Computed values

r2SCAN gives a F interstitial paired with substitutional Sc on the Si site (Fᵢ–Sc_{Si}) in 4H-carborundum (space group No. 186) (4H host, defect charge 0, C site (C–Si 4 × 1.89 Å) and Si site (Si–C 4 × 1.88–1.89 Å)) (remark: such values missed their lab check) an initial-state C 1s core-level binding-energy shift relative to the perfect crystal (single atom 2.2 Å from the defect center, lower value of the 2 inequivalent sites at that distance) of -1.12 eV, an initial-state ΔE_B(C 1s) w.r.t. perfect crystal (one atom at r = 2.2 Å from defect center, higher-valued of 2 site types at this r) of -1.05 eV, a ΔE_B(C 1s) w.r.t. perfect bulk (initial-state approx., 1 atom, 2.3 Å from defect center) of -1.01 eV, a ΔE_B(C 1s) w.r.t. perfect bulk (initial-state approx., 1 atom, 2.4 Å from defect center) of 1.78 eV, a ΔE_B(Si 2p) w.r.t. perfect bulk (initial-state approx., 1 atom, 3.0 Å from defect center) of -0.17 eV and a ΔE_B(C 1s) w.r.t. perfect bulk (initial-state approx., 1 atom, 3.1 Å from defect center) of 0.80 eV.